Formula, Space group, System, Functional, Remark, Result
KScO2, P4/nmm, -, PBEsol, -, lowest optical phonon at the zone centre (negative if imaginary) 101.8 cm⁻¹; mean lattice thermal conductivity at 300 K 5.276 W/(m K); lattice thermal conductivity across the c axis at 300 K 6.202 W/(m K); lattice thermal conductivity along the c axis at 300 K 3.425 W/(m K); mean lattice thermal conductivity at 300 K with a single isotope of each element 5.296 W/(m K)
PtCo, "R-3m, No. 166", in the RhPt lattice, PBEsol, without LO-TO splitting, top optical phonon 231 cm-1
BaPtCuZn, R3m, -, AM05, -, volume 22 Å³/atom
Bi2Au2O2SSe, "P4mm, No. 99", -, r2SCAN+rVV10, -, mean electron mass 0.26 m_e